Relaxed structures from a DFT study of As on O's site at the threading edge (a-type) dislocation in ZnO (P63mc)

They can include metastable forms and reference structures, such as a clean host or a free molecule. Learned potentials proposed many of the starting structures, and made any amorphous part.

The defect in the dipole's cell (AsO339Zn340, charge -1), relaxed in r2SCAN:
680
Lattice="27.3351 0 0 1.646 28.0585 -0.0001 0 0 10.4225" pbc="T T T"
Zn 22.979 0.183 0.003
Zn 4.559 17.672 0.004
Zn 7.684 17.74 0.003
Zn 10.81 17.699 0.001
Zn 18.563 20.201 -0.001
Zn 2.922 20.441 0.01
Zn 15.536 20.366 0.003
Zn 6.084 20.536 0.005
Zn 9.268 20.549 0.004
Zn 12.43 20.488 0.003
Zn 28.366 23.104 0.004
Zn 4.356 23.251 0.007
Zn 7.657 23.308 0.002
Zn 19.506 25.569 0.007
Zn 2.553 25.862 0.012
Zn 5.954 26.001 0.001
O 24.362 20.105 1.761
O 3.373 8.84 1.948
O 12.002 8.88 1.946
O 6.225 9.225 1.931
O 9.162 9.254 1.928
O 22.889 11.293 1.949
O 25.965 11.409 1.948
O 1.644 11.649 1.948
O 4.599 11.949 1.943
O 10.779 11.986 1.942
O 7.684 12.106 1.947
O 21.354 14.151 1.94
O 24.398 14.202 1.932
O 18.327 14.314 1.948
O 27.39 14.464 1.941
O 22.89 17.007 1.919
O 19.896 17.122 1.934
O 25.827 17.274 1.917
O 21.508 19.983 1.927
O 22.985 0.129 2.004
O 19.597 0.166 1.985
O 16.2 0.303 1.982
O 26.439 0.311 1.982
O 2.554 0.513 1.984
O 12.775 0.506 1.98
O 5.982 0.679 1.986
O 9.365 0.676 1.985
O 17.945 2.93 1.976
O 21.31 2.866 1.98
O 24.675 2.906 1.979
O 0.771 3.062 1.976
O 14.547 3.076 1.975
O 4.228 3.277 1.98
O 11.112 3.295 1.98
O 7.676 3.477 1.995
O 19.661 5.637 1.969
O 22.977 5.625 1.968
O 16.33 5.73 1.967
O 26.316 5.694 1.967
O 2.379 5.862 1.966
O 12.953 5.898 1.967
O 5.843 6.164 1.979
O 9.495 6.199 1.981
O 21.332 8.44 1.959
O 18.164 8.509 1.959
O 24.509 8.472 1.957
O 27.654 8.608 1.954
O 15.038 8.665 1.956
O 19.798 11.327 1.953
O 16.741 11.489 1.954
O 13.73 11.705 1.951
O 15.326 14.54 1.954
O 3.05 14.712 1.952
O 12.332 14.766 1.953
O 6.119 14.89 1.958
O 9.253 14.905 1.957
O 16.911 17.375 1.956
O 1.502 17.49 1.957
O 13.894 17.569 1.961
O 4.56 17.678 1.967
O 7.687 17.744 1.966
O 10.817 17.704 1.964
O 18.577 20.207 1.961
O 27.252 20.248 1.956
O 15.54 20.366 1.966
O 2.957 20.451 1.973
O 6.098 20.538 1.97
O 9.272 20.548 1.969
O 12.432 20.487 1.967
O 20.771 22.836 1.97
O 17.505 23.031 1.97
O 28.358 23.08 1.993
O 4.356 23.242 1.983
O 14.226 23.186 1.972
O 7.655 23.3 1.977
O 10.944 23.28 1.974
O 22.921 25.439 2.015
O 19.48 25.593 1.999
O 26.4 25.593 1.997
O 2.534 25.826 1.997
O 16.056 25.794 1.983
O 5.949 25.983 1.985
O 9.314 26.023 1.982
O 12.671 25.959 1.98
As 24.434 21.981 2.132
Zn 22.936 18.826 2.532
Zn 22.999 2.041 2.601
Zn 19.607 2.057 2.601
Zn 16.209 2.185 2.597
Zn 26.429 2.204 2.598
Zn 2.549 2.398 2.597
Zn 12.78 2.39 2.596
Zn 5.995 2.572 2.598
Zn 9.357 2.568 2.598
Zn 21.315 4.746 2.595
Zn 17.972 4.805 2.595
Zn 24.661 4.788 2.594
Zn 0.716 4.937 2.592
Zn 14.604 4.949 2.591
Zn 4.165 5.148 2.594
Zn 11.172 5.166 2.596
Zn 7.675 5.378 2.599
Zn 19.727 7.502 2.597
Zn 22.93 7.49 2.596
Zn 16.551 7.585 2.595
Zn 26.123 7.553 2.594
Zn 1.929 7.684 2.592
Zn 13.44 7.715 2.592
Zn 4.954 7.876 2.591
Zn 10.43 7.901 2.591
Zn 21.333 10.294 2.595
Zn 24.465 10.325 2.593
Zn 18.215 10.363 2.596
Zn 15.156 10.517 2.593
Zn 27.556 10.458 2.591
Zn 3.236 10.686 2.587
Zn 12.146 10.725 2.586
Zn 6.187 11.049 2.602
Zn 9.201 11.074 2.6
Zn 22.894 13.137 2.586
Zn 19.786 13.174 2.589
Zn 16.745 13.341 2.59
Zn 25.983 13.253 2.584
Zn 1.645 13.498 2.587
Zn 13.744 13.557 2.59
Zn 4.643 13.783 2.602
Zn 10.749 13.821 2.6
Zn 7.692 13.936 2.608
Zn 21.348 15.988 2.574
Zn 24.451 16.031 2.57
Zn 18.314 16.16 2.588
Zn 27.415 16.304 2.584
Zn 15.329 16.393 2.594
Zn 3.095 16.551 2.604
Zn 12.311 16.612 2.601
Zn 6.147 16.733 2.61
Zn 9.242 16.748 2.608
Zn 19.954 18.962 2.559
Zn 25.857 19.073 2.607
Zn 16.997 19.228 2.6
Zn 1.506 19.327 2.613
Zn 13.947 19.423 2.601
Zn 4.558 19.529 2.613
Zn 7.69 19.598 2.609
Zn 10.836 19.558 2.605
Zn 19.067 22.014 2.6
Zn 15.826 22.212 2.594
Zn 2.746 22.3 2.601
Zn 12.563 22.345 2.597
Zn 6.024 22.398 2.603
Zn 9.297 22.41 2.601
Zn 21.127 24.668 2.62
Zn 17.71 24.888 2.599
Zn 28.212 24.944 2.622
Zn 4.287 25.111 2.607
Zn 14.323 25.055 2.596
Zn 7.644 25.17 2.603
Zn 10.978 25.15 2.6
Zn 22.9 27.396 2.612
Zn 19.503 27.474 2.609
Zn 26.419 27.539 2.6
Zn 2.528 27.711 2.606
Zn 16.082 27.674 2.599
Zn 12.678 27.84 2.598
Zn 5.955 27.866 2.601
Zn 9.32 27.902 2.602
Zn 26.853 22.037 2.668
Zn 24.684 25.095 2.701
Zn 7.702 8.358 2.759
Zn 22.108 21.69 2.778
O 4.947 7.88 4.546
O 10.445 7.898 4.545
O 6.206 11.005 4.549
O 9.182 11.03 4.547
O 22.899 13.131 4.547
O 19.77 13.153 4.549
O 25.998 13.252 4.546
O 21.317 15.946 4.525
O 24.466 16.024 4.523
O 18.283 16.129 4.549
O 22.896 18.738 4.461
O 19.888 18.9 4.511
O 19.619 2.047 4.589
O 22.998 2.055 4.589
O 16.218 2.19 4.585
O 26.422 2.222 4.584
O 2.544 2.42 4.585
O 12.784 2.401 4.585
O 5.989 2.572 4.591
O 9.361 2.565 4.591
O 17.978 4.81 4.576
O 21.315 4.758 4.576
O 24.659 4.807 4.575
O 0.712 4.957 4.573
O 14.609 4.958 4.575
O 4.165 5.166 4.58
O 11.169 5.179 4.583
O 7.671 5.337 4.6
O 19.729 7.506 4.564
O 22.929 7.498 4.563
O 16.556 7.583 4.56
O 26.121 7.562 4.559
O 1.926 7.692 4.554
O 13.447 7.713 4.554
O 7.71 8.062 4.599
O 21.334 10.292 4.558
O 24.47 10.326 4.556
O 18.209 10.354 4.558
O 15.149 10.505 4.558
O 27.563 10.458 4.555
O 3.241 10.691 4.553
O 12.139 10.723 4.552
O 16.725 13.321 4.556
O 1.648 13.506 4.556
O 13.727 13.546 4.559
O 4.654 13.768 4.559
O 10.731 13.802 4.557
O 7.69 13.914 4.56
O 27.389 16.342 4.553
O 15.312 16.38 4.563
O 3.086 16.553 4.568
O 12.296 16.599 4.566
O 6.143 16.722 4.57
O 9.232 16.736 4.569
O 16.99 19.216 4.569
O 25.672 19.206 4.555
O 1.425 19.35 4.58
O 13.943 19.413 4.572
O 4.53 19.522 4.582
O 10.829 19.549 4.575
O 7.679 19.59 4.577
O 19.163 21.991 4.606
O 26.853 22.13 4.648
O 15.855 22.207 4.587
O 2.754 22.3 4.587
O 12.572 22.343 4.582
O 6.026 22.394 4.585
O 9.299 22.408 4.582
O 21.18 24.625 4.625
O 24.734 24.745 4.605
O 17.729 24.881 4.597
O 28.209 24.981 4.607
O 4.283 25.12 4.596
O 14.331 25.058 4.587
O 7.642 25.176 4.588
O 10.98 25.155 4.586
O 22.948 27.331 4.606
O 19.528 27.462 4.603
O 26.392 27.531 4.588
O 2.517 27.739 4.594
O 16.093 27.68 4.59
O 12.682 27.847 4.588
O 5.949 27.877 4.59
O 9.319 27.91 4.59
O 22.363 21.49 4.722
Zn 5.885 6.194 5.149
Zn 9.447 6.235 5.145
Zn 22.865 16.938 5.147
Zn 19.612 0.171 5.218
Zn 22.98 0.18 5.215
Zn 16.207 0.312 5.208
Zn 26.439 0.354 5.214
Zn 2.561 0.546 5.208
Zn 12.778 0.523 5.203
Zn 5.985 0.692 5.206
Zn 9.369 0.684 5.204
Zn 17.947 2.939 5.2
Zn 21.306 2.891 5.204
Zn 24.674 2.937 5.2
Zn 0.774 3.091 5.196
Zn 14.547 3.089 5.195
Zn 4.235 3.302 5.194
Zn 11.109 3.313 5.193
Zn 7.679 3.459 5.198
Zn 19.657 5.643 5.193
Zn 22.977 5.635 5.193
Zn 16.323 5.729 5.185
Zn 26.323 5.705 5.185
Zn 2.398 5.871 5.17
Zn 12.934 5.899 5.168
Zn 21.331 8.434 5.197
Zn 18.162 8.497 5.196
Zn 24.51 8.468 5.195
Zn 15.041 8.647 5.193
Zn 27.654 8.6 5.192
Zn 3.367 8.836 5.191
Zn 12.015 8.869 5.19
Zn 6.245 9.183 5.202
Zn 9.155 9.212 5.199
Zn 19.789 11.306 5.199
Zn 22.891 11.282 5.198
Zn 25.972 11.402 5.194
Zn 16.732 11.469 5.197
Zn 1.646 11.647 5.192
Zn 13.727 11.69 5.194
Zn 4.613 11.928 5.198
Zn 10.77 11.964 5.196
Zn 7.687 12.088 5.207
Zn 21.34 14.114 5.193
Zn 24.408 14.189 5.19
Zn 18.307 14.284 5.195
Zn 15.312 14.524 5.196
Zn 27.391 14.477 5.188
Zn 3.06 14.703 5.204
Zn 12.318 14.751 5.202
Zn 6.124 14.88 5.211
Zn 9.248 14.894 5.209
Zn 19.865 17.074 5.194
Zn 25.793 17.316 5.179
Zn 16.895 17.36 5.199
Zn 1.497 17.494 5.215
Zn 13.882 17.559 5.208
Zn 4.561 17.67 5.218
Zn 7.684 17.739 5.216
Zn 10.81 17.698 5.213
Zn 21.408 19.822 5.207
Zn 24.046 20.13 5.236
Zn 18.569 20.185 5.212
Zn 27.17 20.272 5.24
Zn 2.929 20.445 5.228
Zn 15.534 20.363 5.213
Zn 6.088 20.536 5.221
Zn 9.268 20.549 5.216
Zn 12.429 20.486 5.214
Zn 17.557 23.017 5.225
Zn 14.244 23.192 5.213
Zn 4.373 23.254 5.224
Zn 7.662 23.31 5.215
Zn 10.952 23.289 5.212
Zn 19.492 25.579 5.223
Zn 16.065 25.803 5.21
Zn 2.561 25.872 5.225
Zn 5.957 26.004 5.214
Zn 9.319 26.037 5.209
Zn 12.677 25.971 5.207
Zn 20.923 22.762 5.289
Zn 25.229 22.992 5.292
Zn 28.449 23.136 5.27
Zn 22.901 25.441 5.255
Zn 26.47 25.691 5.264
O 6.223 9.229 7.143
O 9.161 9.253 7.139
O 21.338 14.113 7.146
O 24.399 14.192 7.145
O 22.853 16.904 7.091
O 19.864 17.083 7.149
O 25.787 17.322 7.143
O 21.395 19.853 7.137
O 19.622 0.146 7.208
O 22.985 0.156 7.206
O 16.217 0.283 7.198
O 26.43 0.316 7.201
O 2.554 0.515 7.196
O 12.783 0.497 7.193
O 5.983 0.678 7.198
O 9.368 0.672 7.197
O 17.951 2.921 7.189
O 21.307 2.872 7.191
O 24.675 2.915 7.19
O 0.77 3.063 7.187
O 14.553 3.067 7.187
O 4.229 3.278 7.192
O 11.115 3.29 7.192
O 7.677 3.476 7.207
O 19.659 5.636 7.18
O 22.976 5.626 7.18
O 16.331 5.723 7.178
O 26.318 5.697 7.178
O 2.38 5.864 7.177
O 12.955 5.893 7.178
O 5.844 6.165 7.191
O 9.497 6.196 7.192
O 21.331 8.436 7.17
O 18.16 8.502 7.169
O 24.51 8.471 7.168
O 27.655 8.611 7.165
O 15.036 8.66 7.167
O 3.372 8.845 7.16
O 12.001 8.877 7.158
O 19.791 11.311 7.162
O 22.889 11.286 7.16
O 25.967 11.41 7.158
O 16.736 11.481 7.165
O 1.64 11.661 7.161
O 13.728 11.703 7.163
O 4.596 11.955 7.155
O 10.778 11.986 7.153
O 7.683 12.107 7.158
O 18.314 14.294 7.159
O 15.32 14.538 7.165
O 27.38 14.491 7.157
O 3.043 14.727 7.166
O 12.328 14.767 7.165
O 6.115 14.893 7.17
O 9.249 14.906 7.169
O 16.897 17.372 7.167
O 1.478 17.521 7.174
O 13.885 17.572 7.172
O 4.548 17.68 7.179
O 7.679 17.744 7.178
O 10.81 17.706 7.175
O 18.552 20.2 7.17
O 24.05 20.163 7.174
O 27.141 20.298 7.185
O 2.911 20.447 7.189
O 15.528 20.371 7.175
O 6.078 20.534 7.185
O 9.263 20.547 7.182
O 12.425 20.489 7.178
O 25.017 22.893 7.168
O 17.582 23.001 7.204
O 28.374 23.101 7.23
O 4.35 23.235 7.199
O 14.25 23.18 7.19
O 7.655 23.297 7.19
O 10.95 23.278 7.188
O 22.94 25.427 7.241
O 19.519 25.546 7.215
O 26.424 25.635 7.232
O 2.543 25.835 7.206
O 16.075 25.777 7.196
O 5.95 25.981 7.197
O 9.316 26.021 7.194
O 12.679 25.953 7.192
O 20.985 22.738 7.265
Zn 22.473 21.455 7.727
Zn 19.615 2.038 7.81
Zn 22.997 2.049 7.813
Zn 16.216 2.17 7.808
Zn 26.426 2.205 7.809
Zn 2.548 2.4 7.809
Zn 12.784 2.383 7.807
Zn 5.996 2.571 7.809
Zn 9.358 2.566 7.809
Zn 21.314 4.748 7.807
Zn 17.974 4.797 7.805
Zn 24.662 4.793 7.806
Zn 0.717 4.938 7.803
Zn 14.605 4.941 7.802
Zn 4.166 5.149 7.806
Zn 11.174 5.162 7.807
Zn 7.676 5.377 7.81
Zn 19.726 7.5 7.808
Zn 22.93 7.491 7.807
Zn 16.549 7.578 7.807
Zn 26.125 7.555 7.805
Zn 1.929 7.686 7.803
Zn 13.438 7.711 7.803
Zn 4.953 7.878 7.802
Zn 10.428 7.899 7.802
Zn 21.332 10.29 7.806
Zn 24.468 10.325 7.804
Zn 18.209 10.354 7.808
Zn 15.151 10.512 7.805
Zn 27.558 10.461 7.802
Zn 3.232 10.692 7.798
Zn 12.143 10.723 7.797
Zn 6.183 11.053 7.813
Zn 9.199 11.074 7.811
Zn 22.893 13.13 7.797
Zn 19.77 13.152 7.803
Zn 16.731 13.33 7.803
Zn 25.988 13.255 7.794
Zn 1.634 13.514 7.797
Zn 13.737 13.555 7.801
Zn 4.634 13.791 7.813
Zn 10.745 13.821 7.811
Zn 7.687 13.938 7.82
Zn 21.31 15.941 7.79
Zn 24.447 16.026 7.78
Zn 18.28 16.135 7.801
Zn 27.378 16.346 7.793
Zn 15.315 16.391 7.805
Zn 3.068 16.571 7.816
Zn 12.303 16.613 7.813
Zn 6.135 16.736 7.822
Zn 9.235 16.749 7.82
Zn 22.831 18.689 7.751
Zn 19.866 18.908 7.82
Zn 16.973 19.227 7.81
Zn 25.658 19.185 7.758
Zn 1.406 19.37 7.822
Zn 13.939 19.425 7.813
Zn 4.523 19.533 7.82
Zn 7.677 19.599 7.819
Zn 10.829 19.559 7.816
Zn 19.191 21.971 7.802
Zn 26.709 22.134 7.77
Zn 15.868 22.209 7.8
Zn 2.732 22.299 7.83
Zn 12.577 22.346 7.807
Zn 6.021 22.396 7.816
Zn 9.3 22.41 7.813
Zn 21.19 24.622 7.839
Zn 24.719 24.694 7.805
Zn 17.734 24.87 7.813
Zn 28.208 24.966 7.835
Zn 4.285 25.109 7.818
Zn 10.982 25.149 7.812
Zn 14.333 25.051 7.809
Zn 7.645 25.169 7.815
Zn 22.948 27.342 7.826
Zn 19.528 27.442 7.813
Zn 26.391 27.525 7.827
Zn 2.522 27.718 7.816
Zn 16.093 27.661 7.809
Zn 12.682 27.836 7.809
Zn 5.953 27.864 7.812
Zn 9.321 27.901 7.813
Zn 7.7 8.361 7.971
O 21.318 15.935 9.745
O 24.461 16.018 9.737
O 22.853 18.692 9.698
O 25.691 19.185 9.73
O 22.502 21.485 9.727
O 19.617 2.051 9.8
O 22.999 2.058 9.804
O 16.218 2.188 9.795
O 26.423 2.222 9.796
O 2.545 2.418 9.797
O 12.784 2.4 9.796
O 5.989 2.571 9.802
O 9.361 2.565 9.802
O 17.977 4.811 9.786
O 21.315 4.76 9.788
O 24.66 4.808 9.787
O 0.713 4.957 9.785
O 14.609 4.957 9.785
O 4.166 5.165 9.792
O 11.169 5.179 9.794
O 7.671 5.337 9.811
O 19.729 7.506 9.775
O 22.93 7.498 9.775
O 16.555 7.583 9.772
O 26.122 7.562 9.771
O 1.926 7.691 9.765
O 13.447 7.713 9.765
O 4.947 7.879 9.757
O 10.445 7.898 9.757
O 7.71 8.062 9.81
O 21.332 10.291 9.77
O 24.471 10.324 9.767
O 18.207 10.353 9.771
O 15.149 10.507 9.77
O 27.565 10.456 9.766
O 3.242 10.69 9.763
O 12.139 10.723 9.763
O 6.206 11.005 9.76
O 9.182 11.03 9.758
O 22.898 13.126 9.758
O 19.766 13.15 9.764
O 26.001 13.247 9.757
O 16.726 13.324 9.769
O 1.651 13.504 9.765
O 13.727 13.547 9.77
O 4.653 13.769 9.77
O 10.731 13.802 9.768
O 7.689 13.915 9.771
O 18.289 16.136 9.764
O 27.39 16.336 9.762
O 15.315 16.381 9.775
O 3.082 16.556 9.779
O 12.297 16.599 9.778
O 6.141 16.723 9.782
O 9.232 16.736 9.78
O 19.908 18.924 9.777
O 16.994 19.218 9.781
O 1.413 19.359 9.79
O 13.946 19.413 9.785
O 4.526 19.523 9.789
O 10.83 19.55 9.786
O 7.678 19.591 9.788
O 19.199 21.982 9.805
O 26.748 22.133 9.77
O 15.866 22.205 9.793
O 2.724 22.3 9.817
O 12.575 22.343 9.792
O 6.016 22.396 9.798
O 9.297 22.408 9.793
O 21.199 24.62 9.847
O 24.735 24.711 9.832
O 17.737 24.881 9.808
O 28.201 24.974 9.831
O 4.279 25.118 9.807
O 14.334 25.058 9.798
O 7.641 25.175 9.8
O 10.981 25.154 9.797
O 22.95 27.34 9.828
O 19.528 27.454 9.808
O 26.39 27.532 9.823
O 2.519 27.732 9.805
O 16.093 27.678 9.799
O 12.683 27.846 9.798
O 5.949 27.875 9.802
O 9.319 27.909 9.8
Zn 24.06 20.154 10.179
Zn 19.607 0.171 10.411
Zn 16.21 0.307 10.413
Zn 26.441 0.35 10.413
Zn 2.561 0.543 10.417
Zn 12.779 0.521 10.413
Zn 5.985 0.69 10.416
Zn 9.37 0.683 10.415
Zn 17.945 2.94 10.409
Zn 21.304 2.891 10.414
Zn 24.676 2.937 10.41
Zn 0.775 3.09 10.406
Zn 14.548 3.088 10.405
Zn 4.235 3.301 10.405
Zn 11.11 3.313 10.404
Zn 7.679 3.459 10.408
Zn 19.655 5.643 10.405
Zn 22.977 5.635 10.404
Zn 16.322 5.729 10.396
Zn 26.324 5.705 10.396
Zn 2.398 5.871 10.381
Zn 12.934 5.899 10.379
Zn 5.885 6.193 10.36
Zn 9.447 6.235 10.356
Zn 21.331 8.433 10.408
Zn 18.161 8.496 10.408
Zn 24.511 8.466 10.406
Zn 15.04 8.648 10.404
Zn 27.655 8.599 10.403
Zn 3.368 8.836 10.401
Zn 12.014 8.87 10.401
Zn 6.245 9.183 10.413
Zn 9.155 9.212 10.41
Zn 19.788 11.303 10.413
Zn 22.892 11.277 10.409
Zn 25.974 11.398 10.406
Zn 16.732 11.471 10.409
Zn 1.647 11.646 10.402
Zn 13.726 11.691 10.406
Zn 4.612 11.929 10.408
Zn 10.77 11.964 10.407
Zn 7.686 12.088 10.418
Zn 21.339 14.103 10.409
Zn 24.411 14.181 10.397
Zn 18.308 14.289 10.408
Zn 15.311 14.525 10.409
Zn 27.393 14.476 10.393
Zn 3.059 14.706 10.412
Zn 12.318 14.751 10.413
Zn 6.124 14.88 10.421
Zn 9.248 14.894 10.42
Zn 22.864 16.91 10.397
Zn 19.875 17.078 10.403
Zn 25.792 17.319 10.365
Zn 16.897 17.362 10.412
Zn 1.489 17.502 10.416
Zn 13.883 17.56 10.419
Zn 21.447 19.889 10.389
Zn 27.148 20.296 10.416
Zn 21.008 22.72 10.402
Zn 25.065 22.911 10.42
Zn 17.582 23.011 10.411
Zn 14.252 23.189 10.417
Zn 10.953 23.288 10.421
Zn 22.93 25.438 10.417
Zn 26.432 25.659 10.408
Zn 16.07 25.8 10.42
Zn 9.318 26.035 10.42
Zn 12.679 25.969 10.418
